- amorphous In-Zn mixed oxide with a molar In-to-Zn ratio of 5:1, In atom (bonded to 6 O; 2.55 Å from the defect) at interstitial H (charge +1; as a hydroxyl; nearest metals In at 2.4 Å, In at 2.6 Å, Zn at 2.8 Å, In at 2.8 Å and In at 2.8 Å): r²SCAN (remark: not checked against measurements; a learned potential made the glass; without the cell's charged background, about 0.2 eV higher per unit of positive charge; with the core hole its sign may differ) initial-state In 1s binding-energy shift (relative to its element's mean in the defect-free film) 0.03 eV, initial-state In 1s binding-energy shift (relative to the same atom without the defect) 0.26 eV
- the reaction CH3CH2O* → CH3CHO* + H* on Ni(111): r²SCAN+rVV10//rev-vdW-DF2 (remark: the same calculation in rev-vdW-DF2 missed its lab check) activation barrier from the adsorbed reactant 0.98 eV
- bilayer of GaSe-type Ga2SSe (S-Ga-Ga-Se from the bottom) on ZrS2 in AbC BaaB stacking, sites lettered from the bottom, anions in capitals, strained to a common lattice: r²SCAN+rVV10 (remark: not checked against measurements) energy relative to AbC AccA stacking 10.85 meV per unit cell, interlayer spacing between the facing atomic planes 3.139 Å, electrostatic potential step (vacuum above minus below) 204.6 mV, interlayer shear mode of rigid layers 14.3 cm-1, interlayer breathing mode of rigid layers 31.9 cm-1, electron transfer from the lower layer to the upper 0.20 ×10¹² cm⁻²
- hydrolytic Si–O bond scission by water alone in aqueous SiF₃-OSn(OH)₃ (a molecular model of tin silicate), 3 further explicit waters, in pure water, associative path: LC-ωPBE-D3(BJ)/SMD//B3LYP-D4 (remark: this method missed its lab check; the change with temperature is unreliable; the metal has fewer neighbors than in many solids, so may react far more easily than its film; the metal may hold too few waters; forms with a further bridge, which can be much lower, were left out) log10 of the Eyring rate per bond in s⁻¹ (80 °C, in pure water) 7.4, log10 of the Eyring rate per bond in s⁻¹ (160 °C, in pure water) 8.1
- HI on the Si/Ti-terminated (0001) surface of Ti₅Si₃: optB88-vdW//rev-vdW-DF2 (remark: the same calculation in rev-vdW-DF2 missed its lab check on binding energies; the program warned about an electronic state; some starts fell apart, so it may be short-lived) harmonic free energy of adsorption at 10 Pa (200 °C) 0.25 eV, harmonic free energy of adsorption at 10 Pa (300 °C) 0.47 eV, harmonic free energy of adsorption at 10 Pa (400 °C) 0.69 eV
- zincblende zinc telluride, N(Te), charge -1, no free-carrier scattering, 1e20 defects/cm³: HSE06 (partly with r²SCAN force constants) + T-matrix and Boltzmann transport (remark: the same calculation in r2SCAN missed its lab check on dopants that give free carriers; the defect's scattering is probably a little low) reduction of the lattice thermal conductivity at 300 K 31 %, added thermal resistivity at 300 K 25 m K/kW
- Br-covered Mo(211) at a coverage of 12.4 Br atoms/nm², starting from the clean surface, reaction HBr(g) → Br(surface) + 1/2 H2(g), 0.97 nm² cell: r²SCAN+rVV10 (remark: this method missed its lab check; a rebuilt layer, which a real surface needn't reach; r2SCAN+rVV10's magnetism here may be an artefact) mean reaction energy (from zero up to this coverage) -1.60 eV
- wurtzite GaN (P63mc), Li on Ga's site next to Mg on Ga's site, in its lowest form at each charge: r²SCAN (remark: not checked against measurements) relaxation volume (charge -1, Fermi level at the valence band top) 4.8 Å³, relaxation volume (charge -1, Fermi level at the conduction band bottom) -0.9 Å³, slope of the formation energy with tensile biaxial strain in the (001) plane (charge -1, Fermi level at the valence band top) -102 meV/%, slope of the formation energy with tensile strain under uniaxial stress along [100] (charge -1, Fermi level at the valence band top, minimum over orientations) -62 meV/%, slope of the formation energy with tensile strain under uniaxial stress along [100] (charge -1, Fermi level at the valence band top, maximum over orientations) -21 meV/%
- clean Ge(100) surface with the p(2×2) buckled-dimer reconstruction, recoil ejection of Ge from the surface, kick 50° from the outward normal at a random open azimuth to the Ge atom, which has 3 Ge-Ge bonds to the surface and is outermost, 1.28 nm² cell at 0 K: r²SCAN molecular dynamics (remark: not checked against measurements) outward kinetic energy left to the Ge once it has escaped (estimated after a recoil of 11.08 eV) 0.19 eV, outward kinetic energy left to the Ge once it has escaped (estimated after a recoil of 11.69 eV) 0.50 eV
- O vacancy near the interface between monoclinic ZrO₂(001) and amorphous SiO₂, ZrO₂ on top, 0.8 Å into the monoclinic ZrO2 from interface 2, at a site bonded to 2 Zr: HSE06 (remark: one site in one model) net spin moment (charge state 0) 0.00 μB, shortest distance across the vacancy, Zr-Zr (charge state 0) 3.29 Å
- zincblende gallium arsenide, (C(As) + Ga(As)) complex, charge 0, spin 1/2, about Cs symmetry, nucleus: As with 4 Ga at 2.46 to 2.48 Å, 3.79 Å from the atom with the most spin, mean of 2 alike: r²SCAN on HSE06 geometries (remark: probably depends on the cell's size) quadrupole coupling eQVzz/h of ⁷⁵As 28.2 MHz, net spin on the atom (in its Voronoi cell) 0.027 electrons
- zircon-type hafnium silicate, (Si(Hf) + V(Hf)) complex, charge -1, spin 1/2, about C1 symmetry, nucleus: Hf with 8 O at 1.98 to 2.36 Å, 2.36 Å from the atom with the most spin: DD-PBE0 on HSE06 geometries net spin on the atom (in its Voronoi cell) -0.008 electrons